Simulation summary

crystal  system  method  remark  Eth (thermochemical, 0 K) [eV]
gas-phase dissociative electron attachment e⁻ + MoCpBr → MoCp⁻ + Br  -  r2SCAN-D4//ωB97X-D3(BJ)  not checked against measurements  3.61
the gas-phase dissociative electron attachment e⁻ + SnFCl3 → SnCl3⁻ + F  -  r2SCAN-D4//ωB97X-D3(BJ)  not checked against measurements  0.55
gas-phase reaction e + SiHFBr → SiFBr + H⁺ + 2e  -  r2SCAN-D4//ωB97X-D3(BJ)  not checked against measurements  15.72
gas-phase dissociative electron attachment e⁻ + MoCl2(OEt) → MoCl2 + OEt⁻  -  r2SCAN-D4//ωB97X-D3(BJ)  not checked against measurements  2.29
electron-attachment-induced cleavage of vapor-phase SiCl2(OH2) into neutral SiCl(OH2) and the atomic chlorine anion  -  PBE0-D3(BJ)//ωB97X-D3(BJ)  not checked against measurements  0.88
dissociative attachment of a free electron to SnH(NH2)3 (gas phase, products Sn(NH2)3⁻ and H)  -  ωB97M-V//ωB97X-D3(BJ)  not checked against measurements  0.98
dissociative electron ionisation of isolated Rh(PF3) (products: Rh⁺, PF3, 2 e⁻)  -  B2GP-PLYP-D3(BJ)//ωB97X-D3(BJ)  not checked against measurements; an atom's spin-orbit lowering may be too small  9.78
gas-phase dissociative electron attachment e⁻ + EtCOMe → CH3CH2CO⁻ + CH3  parent molecule: 2-butanone  CCSD(T)//ωB97X-D3(BJ)  not checked against measurements  3.14
gas-phase reaction e + MoCl2(CO)2 → MoCl(CO)2 + Cl⁺ + 2e  -  r2SCAN-D4//ωB97X-D3(BJ)  not checked against measurements; a ground state's spin is unsure  17.23
gas-phase ion-pair formation e⁻ + Ru(allyl)Cl(CO) → RuCl(CO)⁻ + allyl⁺ + e⁻  -  B2GP-PLYP-D3(BJ)//ωB97X-D3(BJ)  not checked against measurements  8.96
Mn(CO)4⁺ formation from gas-phase MnH(CO)4 (e⁻ + MnH(CO)4 → Mn(CO)4⁺ + H + 2e⁻)  -  ωB97M-V//ωB97X-D3(BJ)  not checked against measurements; a ground state's spin is unsure  9.35
dissociative attachment of a free electron to IrS2 (gas phase, products IrS⁻ and S)  -  CCSD(T)//ωB97X-D3(BJ)  not checked against measurements; some of this molecule's thresholds have a large triples correction  2.01